Relaxed structures from a DFT study of SiH3Cl adsorbed on Si-terminated PtSi(011) (axes b < a < c) precovered with 4.4 PF3 per nm²

They can include metastable forms and reference structures, such as a clean host or a free molecule. Learned potentials proposed many of the starting structures, and made any amorphous part.

A slab (ClF21H3P7Pt48Si49), relaxed in rev-vdW-DF2 with the first 48 atoms held:
129
Lattice="13.2958 0 0 -5.9615 11.8844 0 0 0 27.5" pbc="T T F"
Si 6.135 1.099 6
Si 12.101 1.52 6
Si 1.321 4.07 6
Si 7.286 4.491 6
Si -3.494 7.041 6
Si 2.472 7.462 6
Si 4.988 10.012 6
Si -2.342 10.433 6
Pt 3.877 0.831 6.859
Pt 8.06 2.352 6.859
Pt -0.938 3.802 6.859
Pt 3.245 5.323 6.859
Pt 7.544 6.773 6.859
Pt -1.569 8.294 6.859
Pt 2.729 9.744 6.859
Pt 6.912 11.265 6.859
Pt 10.164 0.376 7.21
Pt 1.167 1.826 7.21
Pt 5.35 3.347 7.21
Pt 9.648 4.797 7.21
Pt 0.535 6.318 7.21
Pt 4.834 7.768 7.21
Pt -4.279 9.289 7.21
Pt 0.019 10.739 7.21
Si 7.906 0.108 8.069
Si 10.422 2.658 8.069
Si 3.091 3.079 8.069
Si 5.607 5.629 8.069
Si -1.723 6.051 8.069
Si 0.793 8.601 8.069
Si 6.758 9.022 8.069
Si -4.021 11.572 8.069
Si 4.608 0.151 9.099
Si 7.124 2.701 9.099
Si -0.206 3.122 9.099
Si 2.31 5.672 9.099
Si 8.275 6.093 9.099
Si -2.505 8.643 9.099
Si 3.461 9.065 9.099
Si 5.977 11.615 9.099
Pt 0.567 0.984 9.958
Pt 4.866 2.433 9.958
Pt 9.049 3.955 9.958
Pt 0.051 5.405 9.958
Pt 4.234 6.926 9.958
Pt 8.533 8.376 9.958
Pt -0.58 9.897 9.958
Pt 3.719 11.347 9.958
Pt 6.953 0.493 10.223
Pt 11.173 1.949 10.256
Pt 2.119 3.453 10.252
Pt 6.38 4.922 10.289
Pt -2.667 6.443 10.312
Pt 1.513 7.903 10.289
Pt 5.807 9.387 10.281
Pt -3.29 10.874 10.268
Si 2.871 1.299 11.03
Si 4.134 4.605 11.04
Si 1.732 10.219 11.044
Si 8.938 1.63 11.107
Si -1.973 4.267 11.056
Si 6.564 7.227 11.097
Si 7.752 10.572 11.245
Si -0.736 7.64 11.268
Si 0.778 4.604 12.247
Si 9.261 7.526 12.239
Si -0.441 1.146 12.314
Si 8.008 4.146 12.253
Si 3.246 7.054 12.267
Si -1.566 10.066 12.292
Si 4.455 10.486 12.271
Si 5.493 1.767 12.384
Pt 1.522 2.412 12.935
Pt 0.401 11.365 12.861
Pt 10.516 0.892 13.015
Pt 5.291 8.306 13.001
Pt -3.937 9.807 12.999
Pt 3.577 0.348 13.056
Pt -1.272 3.332 13.123
Pt 10.041 5.388 13.077
Pt 0.889 6.882 13.067
Pt 2.509 9.236 13.059
Pt 7.822 1.925 13.176
Pt 3.148 4.754 13.184
Pt 7.285 6.235 13.174
Pt 6.756 10.845 13.606
Pt -1.716 7.982 13.705
Si -0.978 5.636 13.904
Si 5.039 5.985 13.959
Si 9.781 3.105 14.134
Si 7.573 8.488 14.133
Si 2.519 11.518 14.092
Pt 5.684 3.632 14.164
Si 0.41 9.302 14.246
Si 1.508 0.277 14.255
Si 3.568 2.467 14.333
P -2.419 8.317 15.822
P 6.083 10.996 15.76
P 4.324 6.7 16.044
P -0.472 5.062 16.1
P 1.33 10.654 16.145
P 2.38 1.487 16.208
P 6.559 3.528 16.211
F 3.295 7.86 16.154
F 4.794 10.213 16.209
F -2.892 9.722 16.326
F 11.7 0.511 16.384
F -0.008 3.603 16.366
F -3.588 7.435 16.392
F 7.72 4.528 16.585
F 0.016 11.437 16.572
F 7.21 2.197 16.733
F 3.413 0.544 16.948
F 3.62 5.644 16.949
F 0.624 5.865 16.861
F 7.054 10.466 16.876
F 5.45 7.21 17
F -1.358 8.029 16.958
F 1.094 1.129 17.133
H 10.061 2.608 17.07
F 2.619 2.831 17.093
F -1.666 5.154 17.102
F 2.307 11.491 17.135
F 1.304 9.423 17.179
F 5.627 3.8 17.454
Si 10.317 2.37 18.521
H 11.765 2.54 18.813
H 9.844 1.026 18.935
Cl 9.269 3.805 19.585

A slab (ClF21H3P7Pt48Si49), relaxed in rev-vdW-DF2 with the first 48 atoms held:
129
Lattice="13.2958 0 0 -5.9615 11.8844 0 0 0 27.5" pbc="T T F"
Si 6.135 1.099 6
Si 12.101 1.52 6
Si 1.321 4.07 6
Si 7.286 4.491 6
Si -3.494 7.041 6
Si 2.472 7.462 6
Si 4.988 10.012 6
Si -2.342 10.433 6
Pt 3.877 0.831 6.859
Pt 8.06 2.352 6.859
Pt -0.938 3.802 6.859
Pt 3.245 5.323 6.859
Pt 7.544 6.773 6.859
Pt -1.569 8.294 6.859
Pt 2.729 9.744 6.859
Pt 6.912 11.265 6.859
Pt 10.164 0.376 7.21
Pt 1.167 1.826 7.21
Pt 5.35 3.347 7.21
Pt 9.648 4.797 7.21
Pt 0.535 6.318 7.21
Pt 4.834 7.768 7.21
Pt -4.279 9.289 7.21
Pt 0.019 10.739 7.21
Si 7.906 0.108 8.069
Si 10.422 2.658 8.069
Si 3.091 3.079 8.069
Si 5.607 5.629 8.069
Si -1.723 6.051 8.069
Si 0.793 8.601 8.069
Si 6.758 9.022 8.069
Si -4.021 11.572 8.069
Si 4.608 0.151 9.099
Si 7.124 2.701 9.099
Si -0.206 3.122 9.099
Si 2.31 5.672 9.099
Si 8.275 6.093 9.099
Si -2.505 8.643 9.099
Si 3.461 9.065 9.099
Si 5.977 11.615 9.099
Pt 0.567 0.984 9.958
Pt 4.866 2.433 9.958
Pt 9.049 3.955 9.958
Pt 0.051 5.405 9.958
Pt 4.234 6.926 9.958
Pt 8.533 8.376 9.958
Pt -0.58 9.897 9.958
Pt 3.719 11.347 9.958
Pt -2.671 6.428 10.247
Pt 6.971 0.479 10.3
Pt 11.153 1.957 10.258
Pt 2.147 3.482 10.278
Pt 6.332 4.925 10.27
Pt 1.553 7.886 10.253
Pt 5.817 9.431 10.32
Pt -3.301 10.875 10.287
Si 2.899 1.307 11.034
Si -1.932 4.26 11.034
Si 6.512 7.245 11.036
Si -0.666 7.562 11.103
Si 1.767 10.194 11.079
Si 8.919 1.657 11.257
Si 4.099 4.623 11.271
Si 7.76 10.607 11.275
Si 9.273 7.586 12.226
Si 4.491 10.524 12.246
Si -0.37 1.149 12.296
Si 5.63 1.589 12.257
Si 8.073 4.103 12.291
Si 0.785 4.592 12.256
Si 3.323 7.091 12.311
Si -1.546 10.052 12.25
Pt 1.635 2.42 12.907
Pt 10.045 5.387 12.902
Pt 3.692 0.316 13.045
Pt 10.56 0.919 12.999
Pt 5.73 3.857 13.029
Pt 0.981 6.835 13.039
Pt 0.514 11.305 13.001
Pt -1.15 3.325 13.053
Pt 7.29 6.291 13.063
Pt 5.295 8.376 13.08
Pt -3.902 9.855 13.085
Pt -1.726 7.793 13.238
Pt 2.552 9.272 13.163
Pt 7.955 1.963 13.632
Pt 3.135 4.923 13.613
Pt 6.808 10.96 13.727
Si 7.54 8.594 13.93
Si 0.26 9.039 13.922
Si 2.803 11.494 14.138
Si 3.754 2.527 14.168
Si 10.064 3.289 14.233
Si -1.124 5.549 14.178
Si 1.61 0.337 14.263
Si 5.241 6.183 14.317
P 7.282 2.098 15.789
P 2.585 5.49 15.751
P 6.122 11.328 15.84
F 2.503 7.018 16.131
P 7.907 7.951 16.146
F 6.041 1.241 16.238
P 2.588 1.5 16.197
P 10.989 4.58 16.159
P -0.079 9.333 16.16
F 11.652 0.867 16.328
F 6.871 3.475 16.416
F 1.23 5.016 16.395
F 8.322 6.481 16.43
F 4.929 10.489 16.427
F -1.448 9.926 16.588
F -4.229 8.722 16.84
F 8.289 1.618 16.896
F 1.222 2.014 16.852
F -1.224 3.703 16.914
F 3.549 5.049 16.912
F 2.878 0.154 17.017
F -2.135 5.971 16.988
F -0.04 8.029 17.008
F 0.905 10.238 16.965
F 7.177 11.019 16.977
F 9.746 4.169 17.124
F 3.49 2.366 17.234
F 6.759 8.126 17.189
H -0.22 6.126 19.278
Cl -2.269 8.16 19.642
H -2.432 5.264 19.892
Si -1.423 6.327 20.127
H -1.041 6.381 21.562

A slab (ClF21H3P7Pt48Si49), relaxed in rev-vdW-DF2 with the first 48 atoms held:
129
Lattice="13.2958 0 0 -5.9615 11.8844 0 0 0 27.5" pbc="T T F"
Si 6.135 1.099 6
Si 12.101 1.52 6
Si 1.321 4.07 6
Si 7.286 4.491 6
Si -3.494 7.041 6
Si 2.472 7.462 6
Si 4.988 10.012 6
Si -2.342 10.433 6
Pt 3.877 0.831 6.859
Pt 8.06 2.352 6.859
Pt -0.938 3.802 6.859
Pt 3.245 5.323 6.859
Pt 7.544 6.773 6.859
Pt -1.569 8.294 6.859
Pt 2.729 9.744 6.859
Pt 6.912 11.265 6.859
Pt 10.164 0.376 7.21
Pt 1.167 1.826 7.21
Pt 5.35 3.347 7.21
Pt 9.648 4.797 7.21
Pt 0.535 6.318 7.21
Pt 4.834 7.768 7.21
Pt -4.279 9.289 7.21
Pt 0.019 10.739 7.21
Si 7.906 0.108 8.069
Si 10.422 2.658 8.069
Si 3.091 3.079 8.069
Si 5.607 5.629 8.069
Si -1.723 6.051 8.069
Si 0.793 8.601 8.069
Si 6.758 9.022 8.069
Si -4.021 11.572 8.069
Si 4.608 0.151 9.099
Si 7.124 2.701 9.099
Si -0.206 3.122 9.099
Si 2.31 5.672 9.099
Si 8.275 6.093 9.099
Si -2.505 8.643 9.099
Si 3.461 9.065 9.099
Si 5.977 11.615 9.099
Pt 0.567 0.984 9.958
Pt 4.866 2.433 9.958
Pt 9.049 3.955 9.958
Pt 0.051 5.405 9.958
Pt 4.234 6.926 9.958
Pt 8.533 8.376 9.958
Pt -0.58 9.897 9.958
Pt 3.719 11.347 9.958
Pt -2.677 6.435 10.243
Pt 6.962 0.498 10.345
Pt 11.134 1.957 10.29
Pt 2.151 3.455 10.303
Pt 6.338 4.935 10.261
Pt 1.549 7.889 10.275
Pt 5.801 9.407 10.255
Pt -3.27 10.86 10.274
Si -1.928 4.267 11.046
Si 6.528 7.243 11.029
Si 1.728 10.21 11.046
Si 2.903 1.29 11.097
Si -0.683 7.57 11.094
Si 7.804 10.538 11.105
Si 8.894 1.703 11.288
Si 4.095 4.637 11.258
Si 5.601 1.618 12.248
Si 4.425 10.576 12.248
Si -0.423 1.171 12.251
Si 8.081 4.12 12.295
Si 0.801 4.58 12.266
Si 3.262 7.11 12.306
Si 9.2 7.603 12.268
Si -1.588 10.11 12.278
Pt 10.058 5.397 12.885
Pt 5.224 8.386 12.935
Pt 1.638 2.414 13.011
Pt 5.722 3.896 12.993
Pt 7.288 6.308 13.048
Pt 10.514 0.972 13.088
Pt -1.137 3.324 13.078
Pt 0.934 6.839 13.065
Pt 2.456 9.307 13.146
Pt 0.426 11.356 13.09
Pt 3.657 0.382 13.204
Pt -1.771 7.815 13.204
Pt -3.888 9.823 13.156
Pt 6.734 10.794 13.224
Pt 3.135 4.952 13.633
Pt 7.927 2.071 13.771
Si 1.365 0.159 13.949
Si 0.192 9.048 13.955
Si 2.695 11.606 13.964
Si -1.122 5.582 14.14
Si 3.937 2.609 14.172
Si 7.377 8.531 14.18
Si 10.073 3.352 14.284
Si 5.237 6.293 14.277
P 2.457 5.176 15.78
P 7.213 2.46 15.869
P -0.498 9.52 16.076
P 3.463 10.911 16.069
P 0.995 0.547 16.173
P -2.284 4.699 16.169
P 6.264 7.572 16.207
F 4.996 10.657 16.198
F 6.503 3.793 16.291
F 1.178 4.399 16.264
F -1.94 10.067 16.301
F 2.112 6.593 16.363
F 6.188 1.44 16.498
F -0.415 1.067 16.583
F 2.905 9.557 16.611
F 9.601 5.125 16.793
F 1.907 1.583 16.899
F 3.444 4.703 16.913
F 7.077 6.412 16.917
F 0.329 10.576 16.889
F 8.287 2.432 17.021
F 11.429 3.443 17.071
F -1.491 5.735 17.142
F 4.909 7.544 17.093
F -0.48 8.335 17.087
F 6.863 8.757 17.149
F -4.83 11.201 17.118
F 3.233 11.805 17.334
H 4.456 2.832 18.637
Cl 4 0.015 19.172
H 6.386 1.629 19.54
Si 4.915 1.823 19.624
H 4.512 2.204 21.002

A slab (ClF21H3P7Pt48Si49), relaxed in rev-vdW-DF2 with the first 48 atoms held:
129
Lattice="13.2958 0 0 -5.9615 11.8844 0 0 0 27.5" pbc="T T F"
Si 6.135 1.099 6
Si 12.101 1.52 6
Si 1.321 4.07 6
Si 7.286 4.491 6
Si -3.494 7.041 6
Si 2.472 7.462 6
Si 4.988 10.012 6
Si -2.342 10.433 6
Pt 3.877 0.831 6.859
Pt 8.06 2.352 6.859
Pt -0.938 3.802 6.859
Pt 3.245 5.323 6.859
Pt 7.544 6.773 6.859
Pt -1.569 8.294 6.859
Pt 2.729 9.744 6.859
Pt 6.912 11.265 6.859
Pt 10.164 0.376 7.21
Pt 1.167 1.826 7.21
Pt 5.35 3.347 7.21
Pt 9.648 4.797 7.21
Pt 0.535 6.318 7.21
Pt 4.834 7.768 7.21
Pt -4.279 9.289 7.21
Pt 0.019 10.739 7.21
Si 7.906 0.108 8.069
Si 10.422 2.658 8.069
Si 3.091 3.079 8.069
Si 5.607 5.629 8.069
Si -1.723 6.051 8.069
Si 0.793 8.601 8.069
Si 6.758 9.022 8.069
Si -4.021 11.572 8.069
Si 4.608 0.151 9.099
Si 7.124 2.701 9.099
Si -0.206 3.122 9.099
Si 2.31 5.672 9.099
Si 8.275 6.093 9.099
Si -2.505 8.643 9.099
Si 3.461 9.065 9.099
Si 5.977 11.615 9.099
Pt 0.567 0.984 9.958
Pt 4.866 2.433 9.958
Pt 9.049 3.955 9.958
Pt 0.051 5.405 9.958
Pt 4.234 6.926 9.958
Pt 8.533 8.376 9.958
Pt -0.58 9.897 9.958
Pt 3.719 11.347 9.958
Pt -2.671 6.428 10.248
Pt 6.972 0.479 10.301
Pt 11.153 1.958 10.258
Pt 2.146 3.482 10.277
Pt 6.332 4.925 10.27
Pt 1.553 7.886 10.252
Pt 5.817 9.431 10.32
Pt -3.301 10.875 10.286
Si 2.9 1.308 11.034
Si -1.932 4.26 11.036
Si 6.512 7.245 11.037
Si -0.666 7.561 11.106
Si 1.767 10.193 11.079
Si 8.918 1.658 11.258
Si 4.099 4.623 11.27
Si 7.76 10.607 11.273
Si 9.274 7.586 12.226
Si 4.493 10.525 12.245
Si -0.373 1.154 12.296
Si 5.631 1.588 12.258
Si 8.072 4.103 12.293
Si 0.78 4.593 12.256
Si 3.325 7.092 12.309
Si -1.545 10.051 12.251
Pt 1.634 2.422 12.904
Pt 10.044 5.388 12.905
Pt 3.693 0.315 13.043
Pt 10.559 0.921 12.998
Pt 5.729 3.857 13.031
Pt 0.983 6.837 13.036
Pt 0.515 11.303 13.002
Pt -1.154 3.329 13.058
Pt 7.288 6.291 13.065
Pt 5.295 8.375 13.081
Pt -3.901 9.856 13.084
Pt -1.726 7.793 13.242
Pt 2.555 9.272 13.161
Pt 7.954 1.963 13.632
Pt 3.132 4.924 13.607
Pt 6.807 10.959 13.724
Si 7.542 8.595 13.925
Si 0.263 9.034 13.923
Si 2.806 11.494 14.133
Si 3.752 2.529 14.166
Si 10.06 3.292 14.24
Si -1.133 5.552 14.19
Si 1.607 0.338 14.252
Si 5.238 6.181 14.32
P 2.571 5.479 15.746
P 7.276 2.086 15.79
P 6.12 11.318 15.839
F 2.497 7.004 16.142
P 7.924 7.946 16.138
F 6.036 1.222 16.222
P 2.58 1.491 16.185
P 10.992 4.573 16.186
P -0.036 9.377 16.157
F 11.645 0.854 16.333
F 6.857 3.458 16.423
F 1.208 5.011 16.374
F 8.339 6.473 16.413
F 4.932 10.472 16.425
F -1.361 10.068 16.578
F 1.23 2.062 16.824
F -4.207 8.707 16.841
F 8.28 1.602 16.897
F -1.229 3.661 16.906
F 3.522 5.013 16.906
F 1.02 10.231 16.92
F 2.789 0.129 17.017
F -2.097 5.936 17.043
F -0.083 8.1 17.047
F 7.178 11.01 16.975
F 9.744 4.161 17.14
F 3.512 2.302 17.239
F 6.781 8.114 17.19
H -3.051 10.283 19.374
Cl -0.565 11.783 19.499
H 2.652 0.769 19.942
Si -2.501 11.426 20.15
H -2.432 11.08 21.594

A slab (ClF21H3P7Pt48Si49), relaxed in rev-vdW-DF2 with the first 48 atoms held:
129
Lattice="13.2958 0 0 -5.9615 11.8844 0 0 0 27.5" pbc="T T F"
Si 6.135 1.099 6
Si 12.101 1.52 6
Si 1.321 4.07 6
Si 7.286 4.491 6
Si -3.494 7.041 6
Si 2.472 7.462 6
Si 4.988 10.012 6
Si -2.342 10.433 6
Pt 3.877 0.831 6.859
Pt 8.06 2.352 6.859
Pt -0.938 3.802 6.859
Pt 3.245 5.323 6.859
Pt 7.544 6.773 6.859
Pt -1.569 8.294 6.859
Pt 2.729 9.744 6.859
Pt 6.912 11.265 6.859
Pt 10.164 0.376 7.21
Pt 1.167 1.826 7.21
Pt 5.35 3.347 7.21
Pt 9.648 4.797 7.21
Pt 0.535 6.318 7.21
Pt 4.834 7.768 7.21
Pt -4.279 9.289 7.21
Pt 0.019 10.739 7.21
Si 7.906 0.108 8.069
Si 10.422 2.658 8.069
Si 3.091 3.079 8.069
Si 5.607 5.629 8.069
Si -1.723 6.051 8.069
Si 0.793 8.601 8.069
Si 6.758 9.022 8.069
Si -4.021 11.572 8.069
Si 4.608 0.151 9.099
Si 7.124 2.701 9.099
Si -0.206 3.122 9.099
Si 2.31 5.672 9.099
Si 8.275 6.093 9.099
Si -2.505 8.643 9.099
Si 3.461 9.065 9.099
Si 5.977 11.615 9.099
Pt 0.567 0.984 9.958
Pt 4.866 2.433 9.958
Pt 9.049 3.955 9.958
Pt 0.051 5.405 9.958
Pt 4.234 6.926 9.958
Pt 8.533 8.376 9.958
Pt -0.58 9.897 9.958
Pt 3.719 11.347 9.958
Pt -2.671 6.428 10.248
Pt 6.971 0.479 10.3
Pt 11.153 1.958 10.258
Pt 2.146 3.482 10.277
Pt 6.333 4.925 10.269
Pt 1.552 7.886 10.252
Pt 5.818 9.43 10.321
Pt -3.3 10.876 10.284
Si 2.9 1.308 11.034
Si -1.933 4.261 11.036
Si 6.512 7.244 11.038
Si -0.666 7.561 11.109
Si 1.767 10.193 11.079
Si 8.919 1.657 11.257
Si 4.1 4.622 11.269
Si 7.759 10.61 11.271
Si 9.277 7.586 12.226
Si 4.493 10.524 12.245
Si -0.373 1.154 12.297
Si 5.632 1.588 12.259
Si 8.075 4.104 12.293
Si 0.78 4.593 12.256
Si 3.323 7.09 12.309
Si -1.543 10.051 12.251
Pt 1.634 2.421 12.905
Pt 10.045 5.388 12.908
Pt 3.695 0.315 13.044
Pt 10.559 0.921 12.999
Pt 5.731 3.857 13.03
Pt 0.983 6.837 13.036
Pt 0.517 11.302 13.001
Pt -1.154 3.329 13.057
Pt 7.289 6.292 13.069
Pt 5.294 8.372 13.082
Pt -3.901 9.861 13.075
Pt -1.725 7.795 13.248
Pt 2.556 9.271 13.161
Pt 7.954 1.962 13.629
Pt 3.132 4.92 13.606
Pt 6.805 10.961 13.726
Si 7.543 8.599 13.916
Si 0.265 9.036 13.926
Si 2.807 11.493 14.138
Si 3.753 2.526 14.168
Si 10.062 3.292 14.242
Si -1.13 5.553 14.19
Si 1.606 0.338 14.254
Si 5.236 6.177 14.316
P 2.571 5.47 15.746
P 7.289 2.089 15.789
P 6.11 11.307 15.841
F 2.5 6.993 16.147
P 7.991 7.987 16.115
F 6.058 1.219 16.241
P 2.589 1.48 16.19
P -2.28 4.559 16.196
P -0.031 9.355 16.164
F 11.605 0.832 16.337
F 6.868 3.461 16.421
F 1.21 4.999 16.375
F 8.481 6.539 16.392
F 4.937 10.435 16.422
F -1.359 10.038 16.595
F 1.241 2.035 16.846
F -4.175 8.815 16.793
F 8.304 1.616 16.892
F -1.22 3.603 16.881
F 3.525 5 16.903
F 2.819 0.115 17.006
F -0.069 8.059 17.025
F 1.008 10.207 16.959
F 7.17 11.018 16.979
F -2.014 5.891 17.08
F 3.525 2.291 17.243
F 9.764 4.168 17.151
F 6.851 8.103 17.175
H -4.248 10.73 19.458
Cl -2.364 8.525 19.598
H -1.894 11.39 19.627
Si -2.941 10.452 20.107
H -3.067 10.516 21.586

A slab (ClF21H3P7Pt48Si49), relaxed in rev-vdW-DF2 with the first 48 atoms held:
129
Lattice="13.2958 0 0 -5.9615 11.8844 0 0 0 27.5" pbc="T T F"
Si 6.135 1.098 6
Si 12.1 1.52 6
Si 1.321 4.07 6
Si 7.286 4.491 6
Si -3.494 7.041 6
Si 2.472 7.462 6
Si 4.988 10.012 6
Si -2.342 10.433 6
Pt 3.877 0.831 6.859
Pt 8.06 2.352 6.859
Pt -0.938 3.802 6.859
Pt 3.245 5.323 6.859
Pt 7.544 6.773 6.859
Pt -1.569 8.294 6.859
Pt 2.729 9.744 6.859
Pt 6.912 11.265 6.859
Pt 10.164 0.376 7.21
Pt 1.167 1.826 7.21
Pt 5.35 3.347 7.21
Pt 9.648 4.797 7.21
Pt 0.535 6.318 7.21
Pt 4.834 7.768 7.21
Pt -4.279 9.289 7.21
Pt 0.02 10.739 7.21
Si 7.906 0.108 8.069
Si 10.422 2.658 8.069
Si 3.091 3.08 8.069
Si 5.607 5.629 8.069
Si -1.723 6.051 8.069
Si 0.793 8.6 8.069
Si 6.758 9.022 8.069
Si -4.021 11.572 8.069
Si 4.608 0.151 9.099
Si 7.124 2.701 9.099
Si -0.206 3.122 9.099
Si 2.31 5.672 9.099
Si 8.275 6.093 9.099
Si -2.505 8.643 9.099
Si 3.461 9.064 9.099
Si 5.977 11.614 9.099
Pt 0.567 0.984 9.958
Pt 4.866 2.434 9.958
Pt 9.049 3.955 9.958
Pt 0.051 5.405 9.958
Pt 4.234 6.926 9.958
Pt 8.533 8.376 9.958
Pt -0.58 9.897 9.958
Pt 3.718 11.347 9.958
Pt -2.671 6.429 10.246
Pt 6.971 0.479 10.3
Pt 11.153 1.958 10.258
Pt 2.146 3.481 10.281
Pt 6.332 4.926 10.272
Pt 1.552 7.886 10.253
Pt 5.818 9.431 10.322
Pt -3.301 10.875 10.287
Si 2.898 1.308 11.034
Si -1.932 4.261 11.034
Si 6.511 7.245 11.038
Si -0.667 7.562 11.107
Si 1.767 10.193 11.079
Si 8.919 1.658 11.256
Si 4.098 4.624 11.27
Si 7.761 10.607 11.274
Si 9.272 7.588 12.226
Si -1.545 10.051 12.249
Si 4.494 10.522 12.245
Si -0.37 1.151 12.297
Si 5.63 1.589 12.258
Si 8.069 4.104 12.29
Si 0.783 4.592 12.257
Si 3.322 7.091 12.31
Pt 1.637 2.419 12.914
Pt 10.042 5.389 12.898
Pt 3.693 0.314 13.041
Pt 10.561 0.919 12.998
Pt 5.724 3.857 13.033
Pt 0.978 6.838 13.037
Pt 0.515 11.305 13.001
Pt -1.152 3.326 13.053
Pt 7.285 6.291 13.068
Pt 5.293 8.372 13.084
Pt -3.901 9.858 13.087
Pt -1.729 7.797 13.244
Pt 2.553 9.271 13.162
Pt 7.956 1.964 13.626
Pt 3.126 4.927 13.607
Pt 6.806 10.956 13.725
Si 7.543 8.593 13.927
Si 0.261 9.037 13.925
Si 2.806 11.494 14.131
Si 3.76 2.531 14.164
Si 10.061 3.295 14.232
Si -1.136 5.553 14.179
Si 1.612 0.337 14.265
Si 5.234 6.177 14.324
P 2.547 5.483 15.744
P 7.303 2.081 15.791
P 6.112 11.31 15.837
P 7.948 7.945 16.134
F 6.084 1.195 16.243
P 2.612 1.481 16.206
P -2.284 4.56 16.172
F 2.529 7.007 16.15
P -0.044 9.388 16.159
F 11.643 0.848 16.333
F 1.158 5.07 16.35
F 6.871 3.446 16.43
F 8.388 6.478 16.401
F 4.917 10.47 16.417
F -1.354 10.11 16.588
F 1.312 2.19 16.797
F -1.204 3.613 16.842
F -4.197 8.722 16.84
F 8.329 1.614 16.887
F 3.463 4.965 16.911
F 1.019 10.219 16.944
F -0.12 8.106 17.04
F 7.161 10.993 16.978
F 2.679 0.137 17.087
F 9.779 4.143 17.145
F -2.04 5.898 17.053
F 3.618 2.227 17.236
F 6.8 8.089 17.183
H -0.117 1.411 19.119
H 10.849 2.15 19.185
Si 12.155 2.157 19.895
Cl -0.51 4.115 20.116
H 12.006 1.567 21.252

A slab (ClF21H3P7Pt48Si49), relaxed in rev-vdW-DF2 with the first 48 atoms held:
129
Lattice="13.2958 0 0 -5.9615 11.8844 0 0 0 27.5" pbc="T T F"
Si 6.135 1.099 6
Si 12.101 1.52 6
Si 1.321 4.07 6
Si 7.286 4.491 6
Si -3.494 7.041 6
Si 2.472 7.462 6
Si 4.988 10.012 6
Si -2.342 10.433 6
Pt 3.877 0.831 6.859
Pt 8.06 2.352 6.859
Pt -0.938 3.802 6.859
Pt 3.245 5.323 6.859
Pt 7.544 6.773 6.859
Pt -1.569 8.294 6.859
Pt 2.729 9.744 6.859
Pt 6.912 11.265 6.859
Pt 10.164 0.376 7.21
Pt 1.167 1.826 7.21
Pt 5.35 3.347 7.21
Pt 9.648 4.797 7.21
Pt 0.535 6.318 7.21
Pt 4.834 7.768 7.21
Pt -4.279 9.289 7.21
Pt 0.019 10.739 7.21
Si 7.906 0.108 8.069
Si 10.422 2.658 8.069
Si 3.091 3.079 8.069
Si 5.607 5.629 8.069
Si -1.723 6.051 8.069
Si 0.793 8.601 8.069
Si 6.758 9.022 8.069
Si -4.021 11.572 8.069
Si 4.608 0.151 9.099
Si 7.124 2.701 9.099
Si -0.206 3.122 9.099
Si 2.31 5.672 9.099
Si 8.275 6.093 9.099
Si -2.505 8.643 9.099
Si 3.461 9.065 9.099
Si 5.977 11.615 9.099
Pt 0.567 0.984 9.958
Pt 4.866 2.433 9.958
Pt 9.049 3.955 9.958
Pt 0.051 5.405 9.958
Pt 4.234 6.926 9.958
Pt 8.533 8.376 9.958
Pt -0.58 9.897 9.958
Pt 3.719 11.347 9.958
Pt 1.535 7.901 10.245
Pt 6.965 0.503 10.269
Pt 11.155 1.953 10.257
Pt 2.156 3.49 10.288
Pt 6.339 4.926 10.275
Pt -2.652 6.43 10.29
Pt 5.823 9.427 10.279
Pt -3.293 10.864 10.274
Si 2.882 1.302 11.011
Si 6.566 7.242 11.017
Si 1.752 10.206 11.009
Si -1.927 4.256 11.068
Si 8.931 1.637 11.259
Si 4.116 4.619 11.293
Si -0.693 7.58 11.254
Si 7.781 10.558 11.291
Si 5.602 1.581 12.222
Si 0.818 4.57 12.23
Si 4.486 10.508 12.245
Si -0.378 1.127 12.317
Si 8.119 4.075 12.287
Si 3.328 7.034 12.308
Si 9.309 7.514 12.259
Si -1.542 9.996 12.305
Pt 1.639 2.404 12.921
Pt 5.33 8.341 12.911
Pt 0.471 11.28 12.877
Pt 3.654 0.293 12.998
Pt 10.557 0.882 13.024
Pt 5.728 3.823 13.026
Pt 10.159 5.351 12.987
Pt 7.351 6.232 13.014
Pt 0.956 6.833 12.979
Pt 2.541 9.211 13.002
Pt -1.137 3.295 13.1
Pt -3.901 9.767 13.054
Pt 7.918 1.901 13.589
Pt -1.647 7.86 13.616
Pt 3.182 4.938 13.701
Pt 6.838 10.882 13.669
Si 3.795 2.496 14.131
Si 7.468 8.442 14.145
Si 2.623 11.393 14.139
Si 10.002 3.195 14.185
Si -0.817 5.5 14.189
Si 0.46 9.186 14.223
Si 1.615 0.296 14.264
Si 5.295 6.24 14.268
P 7.236 2.216 15.744
P 2.473 5.198 15.832
P -2.319 7.959 15.78
P 6.156 11.255 15.796
F 11.595 0.791 16.213
P 2.797 1.372 16.204
F 6.564 3.554 16.196
P 6.421 7.379 16.198
P 1.572 10.283 16.192
F 6.182 1.213 16.334
F 1.772 6.516 16.296
F -3.441 6.968 16.25
F 1.424 4.169 16.396
F -2.892 9.284 16.379
F 4.985 10.383 16.368
H 10.837 4.156 16.515
F 3.566 0.073 16.687
F 2.458 9.055 16.654
F 7.138 6.09 16.781
F 8.337 2.137 16.854
F -1.243 7.644 16.876
F 7.201 11.061 16.942
F 3.551 5.102 16.962
F 5.11 7.484 17.111
F 1.533 1.387 17.19
F 3.615 2.37 17.184
F 7.226 8.393 17.174
F 0.303 10.128 17.164
F 2.263 11.336 17.206
H -0.844 2.858 17.806
Si -1.757 4.027 17.838
H -1.019 5.276 18.158
Cl 10.091 3.727 19.278
